{"formula": "cubic Co1 Nb6 Rh1", "sg": "Pm-3", "xc": "SCAN", "mean density of states in a window of roughly ±0.2 eV centred on EF [states/eV per atom]": 0.662}
{"formula": "HfTaSeTe3", "sg": "Pm", "xc": "EV93", "mean density of states in a window of roughly ±0.2 eV centred on EF [states/eV per atom]": 0.457}
{"formula": "orthorhombic Au2 Ta1", "sg": "Immm", "xc": "AM05", "mean density of states in a window of roughly ±0.2 eV centred on EF [states/eV per atom]": 0.433, "average Fermi velocity [10⁵ m/s]": 4.519}
{"formula": "TiNbMn2", "sg": "P4/mmm", "xc": "MGGAC", "mean density of states in a window of roughly ±0.2 eV centred on EF [states/eV per atom]": 0.556, "spin polarization near the Fermi level [%]": -47.22, "maximum local spin moment [μ_B]": 0.646}
{"formula": "L12 PtNi3", "sg": "Pm-3m", "case": "-1.5% uniaxial strain along [110]", "xc": "optPBE-vdW", "mean density of states in a window of roughly ±0.2 eV centred on EF [states/eV per atom]": 1.670, "average Fermi velocity [10⁵ m/s]": 2.443, "spin polarization near the Fermi level [%]": -65.06, "maximum local spin moment [μ_B]": 0.695, "strain energy per atom [meV/atom]": 2.274, "uniaxial stress σ (positive in tension) [GPa]": -3.929}
{"formula": "TiMnPdCd", "sg": "Pmmm", "xc": "MS0", "remark": "doubtful", "mean density of states in a window of roughly ±0.2 eV centred on EF [states/eV per atom]": 0.695, "average Fermi velocity [10⁵ m/s]": 3.629, "spin polarization near the Fermi level [%]": -18.55, "maximum local spin moment [μ_B]": 3.290}
{"formula": "Hf4MnCu", "sg": "P4/mmm", "xc": "AM05", "mean density of states in a window of roughly ±0.2 eV centred on EF [states/eV per atom]": 1.282, "spin polarization near the Fermi level [%]": -20.61, "maximum local spin moment [μ_B]": 0.390}
{"formula": "monoclinic Al5 Rh2 Ti1", "sg": "Cm", "case": "on the lattice of TiNi2Al5", "xc": "TM", "mean density of states in a window of roughly ±0.2 eV centred on EF [states/eV per atom]": 0.526}
{"formula": "TiTa4Fe5", "sg": "P4/mmm", "case": "+2.4% biaxial strain in the (001) plane, other dimensions held", "xc": "DFT-PBEsol", "remark": "doubtful", "mean density of states in a window of roughly ±0.2 eV centred on EF [states/eV per atom]": 0.765, "spin polarization near the Fermi level [%]": 70.41, "strain energy per atom [meV/atom]": 23.86}
{"formula": "rhombohedral Ru5 W2", "sg": "R-3m", "case": "+2.4% biaxial strain in the (0001) plane", "xc": "DFT-r2SCAN", "mean density of states in a window of roughly ±0.2 eV centred on EF [states/eV per atom]": 1.090, "strain energy per atom [meV/atom]": 29.39, "⟨σ∥⟩ (tension positive) [GPa]": 12.88}
{"formula": "tetragonal Co1 Ti4 Zr1", "sg": "P4/mmm", "xc": "DFT-HSE06", "mean density of states in a window of roughly ±0.2 eV centred on EF [states/eV per atom]": 0.730, "spin polarization near the Fermi level [%]": -3.76, "maximum local spin moment [μ_B]": 1.623}
{"formula": "cubic Pu1 Si3", "sg": "Pm-3m", "xc": "DFT-PBEsol", "remark": "not the ground state; doubtful", "mean density of states in a window of roughly ±0.2 eV centred on EF [states/eV per atom]": 1.563}